DFT results

An O atom (bonded to 3 Ga; 3.45 Å from the defect) at interstitial H (charge +1; as a hydroxyl; nearest metals Ga at 2.5 Å, In at 2.7 Å, In at 3.0 Å, Zn at 3.0 Å and Ga at 3.1 Å) in amorphous multicomponent oxide with In, Ga and Zn cations in a mole ratio of 1:2:1 was studied in r2SCAN (remark: such values missed their lab check; a learned potential made the glass), where its ¹⁷O NMR quadrupolar coupling parameter C_Q equals 4.78 MHz and its electric-field-gradient (EFG) asymmetry η equals 0.30. Within LAK on r2SCAN geometries, an In atom (bonded to 6 O at 2.08 to 2.44 Å) in indium gallium oxide (amorphous, 3 In per 1 Ga) (defect-free, quenched sample 8) (remark: such values missed their lab check, which had only other elements; a learned potential made the glass) is found to have a ¹¹⁵In nuclear quadrupole coupling constant (C_Q) of 173 MHz. Within r2SCAN+rVV10, Ge(100)-(2×1):H (one H on each dimer atom) after adsorbing 2.3 HF per nm² (1.28 nm² cell) (remark: a rebuilt layer, which a real surface needn't reach; from a provisional projection) is found to have a bond-averaged F-Ge ICOHP for added F atoms with Ge coordination number 1 of -6.48 eV and a mean ICOBI per F–Ge bond, added F with 1 Ge neighbors of 0.62. Within r2SCAN, P on Si's site near the interface of nitrided SiO2 on 4H-SiC(11-20) (2.2 Å into the 4H-SiC from interface 1) (remark: one site in one model; one charge is only metastable; the same calculation in HSE06 missed its lab check) is found to have a (+1/-1) charge transition level above the VBM of 4H-SiC of 2.95 eV. Within r2SCAN on r2SCAN+rVV10 geometries, a Ga atom (in C4H10GaO3; bonded to 2 C, and to O of the surface) of the adsorbed product of the step O-GaEt2* + O3 → O-GaEt(CH2CH2-OOOH)* (earlier: GaEt3 binds at O-H and loses Et as C2H6) on (101) face of alpha-cristobalite SiO2 carrying 4.9 hydroxyls per square nanometre as single silanols (coverage 0.61 per nm²) (remark: the product may have lower forms) is found to have a ground-state partial charge on Ga from Bader analysis of 1.47 e, a Ga Bader charge (core-hole state, incl. hole charge) of 1.76 e and an increase in the adsorbate's Bader electron population with the core hole (an overestimate of the charge transfer) of 0.17. the first intermediate of Si-N bond cleavage by H3PO4 in the silicon nitride cluster model Si(NH2)2(OH)-NHSiH3 in water (no further explicit waters, etchant at 1 mol/L, associative path; at this point: adduct) was studied in B3LYP-D4/C-PCM, where its distance between the central Si and the leaving N equals 1.720 Å. Within transition-state theory on rev-vdW-DF2 on r2SCAN+rVV10 geometries, one Ne atom on free-standing graphene with a four-atom hole (one C and its three neighbours) (remark: not checked against measurements; rough, by a factor of ten or more; no tunnelling) is found to have a decadic logarithm of the sheet penetration rate (s⁻¹ per opening, from free gas at 1 bar, 25 °C) of -22.4 and a decadic logarithm of the sheet penetration rate (s⁻¹ per opening, from free gas at 1 bar, 400 °C) of -6.5. an O vacancy with added H near the interface of amorphous ZrO2 on amorphous Al2O3 (1.9 Å into the amorphous Al2O3 from interface 1) was studied in HSE06 (remark: one site in one model), where its total spin magnetic moment (q = +1) equals 0.00 μ_B, its closest-neighbor bond length of the H atom, to Al, charge state +1 equals 1.652 Å and its partial charge of the hydrogen atom from intrinsic atomic orbitals, charge state +1 equals -0.27 e. The vacancy–vacancy complex (Va_N–Va_Al) in wurtzite aluminium nitride (net spin 1 μB at charge +3 and 0 μB at charge +2, in a metastable form at charge +2) was studied in HSE06 (remark: the spin is unsure; may be a broken-symmetry spin state; such energies were too low in their lab check), where its vertical optical emission energy, conduction band to defect, charge +3 before capture equals 4.52 eV and its vertical valence-band-to-defect transition energy, initial charge +3 equals 1.08 eV. The N–Li complex (N_O–Li_Zn) in monoclinic indium gallium zinc oxide in P2/m, monoclinic (with its cations ordered, on the O site with 2 Ga + 2 Zn neighbours at a mean 2.03 Å, net spin 0 μB at charge 0 and 1 μB at charge -1, in a metastable form at charge 0) was studied in DD-r2SCAN (remark: one charge is never the lowest (negative U); a lower electronic state was found; such values missed their lab check), where its vertical optical emission energy, conduction band to defect, charge 0 before capture equals 2.63 eV and its vertical valence-band-to-defect transition energy, initial charge 0 equals 1.45 eV. Within PBEsol on HSE06 geometries, an O vacancy (charge 0; 6.3 Å into the amorphous InGaZnO4 from the interface; nearest its centre are Ga at 1.5 Å, In at 1.9 Å and O at 2.6 Å) in a stack of amorphous HfO2 on an amorphous InGaZnO4 substrate (remark: atoms' shifts narrowly missed their lab check; one small model of the interface; includes a wider rearrangement of the stack) is found to have a change in initial-state Ga 2p binding energy caused by the defect at one atom 1.5 Å from its centre of 0.32 eV, a change in initial-state In 3d binding energy caused by the defect at one atom 1.9 Å from its centre of 0.29 eV, a change in initial-state O 1s binding energy caused by the defect at one atom 2.6 Å from its centre of -0.01 eV, a defect-induced O 1s core-level binding energy shift (initial-state approximation, single atom at 2.9 Å from the defect centre, lower-valued of 2 groups there) of -0.17 eV, a change in O 1s binding energy on introducing the defect (initial-state model, single atom, higher in value of 2 kinds of site 2.9 Å from the defect centre) of 0.15 eV and a change in initial-state Ga 2p binding energy caused by the defect at one atom 2.9 Å from its centre of -0.01 eV. A freestanding [10-10]-oriented nanowire, 0.48 nm in diameter, of trigonal Cu2Al3 in P-3m1, trigonal (9 atoms per repeat, as Al5Cu4, 300 K, current along the wire) was studied in PBEsol on rescaled r2SCAN geometries (remark: not checked against measurements; partly reconstructed from the ideal cut), where its ballistic Landauer conductance at μ − EF = -0.2 eV equals 3.05 G₀, its ballistic Landauer conductance at μ − EF = -0.1 eV equals 2.07 G₀, its ballistic Landauer conductance at μ − EF = +0.1 eV equals 2.09 G₀ and its ballistic Landauer conductance at μ − EF = +0.2 eV equals 2.69 G₀. Substitutional Au on the Ga site in 3C-gallium monophosphide (in its lowest form at each charge) was studied in HSE06 (remark: the spin is unsure; not checked against measurements), where its relaxation volume ΔV_rel of the 0 charge state equals 2.7 Å^3, its minimum dE_f/dε over defect orientations for biaxial tensile strain in the (001) plane, charge state 0 equals -56 meV/%, its largest (most positive or least negative) strain derivative of the formation energy among defect orientations, (001) biaxial tension, q = 0 equals 3 meV/%, its strain sensitivity of the defect formation energy under [110] uniaxial tensile stress, signed minimum over orientations (q = 0) equals -66 meV/% and its strain derivative of the defect formation energy for uniaxial stress along [110] (tensile strain positive), charge state 0, maximum over defect orientations equals 12 meV/%. Within r2SCAN, Br trapped at a vacancy of C in WC in P-6m2 (Br next to 6 W and 8 C) is found to have a Bader charge on Br of -0.67 e and a Bader atomic volume of bromine of 13.5 Å^3. Within r2SCAN, interstitial O in amorphous In-Ga-Zn oxide (In:Ga:Zn = 2:1:2) (at a site where it rests at charge 0 as a peroxide ion, with O bonded to Ga at 1.97 Å, In at 2.24 Å, and O bonded to Zn at 1.98 Å, Zn at 2.00 Å, Zn at 2.43 Å) (remark: a learned potential made the glass; not checked against measurements, and a related check on crystals missed; a single hole may be bound too weakly; one site in one model; a lower form exists; includes a lasting rearrangement of the glass) is found to have a double acceptor level (1-/2-) below Ec of 0.86 eV and a double acceptor level (1-/2-) above Ev of 0.25 eV. Within r2SCAN, Ge impurity at the Σ9 (114)[1-10] symmetric tilt grain boundary in face-centered cubic Rh (one solute atom per 1.23 nm²) (remark: only its sign was checked against measurements; the host has moments that may be an artifact; the fracture surfaces are metastable) is found to have a ΔW_sep per solute atom (Rice-Wang), as-cleaved solute site, negative for embrittlement of -1.07 eV and a work of separation with solute minus that without, per area (solute not moved to another surface site after cleavage) of -0.14 J/m².